clean TiN(100) surface, reaction [C4H9S]* + GaMe3 → Me* + [C4H9S]GaMe2 (GaMe3 = trimethylgallium) at a full inhibitor layer of butanethiol (bound by BuSH → C4H9S* + ½ H2; 5.6 per nm²), surface cell area 1.78 nm², p = 10 Pa
functional: transition-state theory on r2SCAN+rVV10
remark: not checked against measurements; from a constrained structure, not a true saddle; the products lie above the transition state; the reference layer relaxed to a lower form; the top may be a constrained point on the way into the layer; with estimated vibrations
log10 of the reactive uptake coefficient at 250 °C: -21.2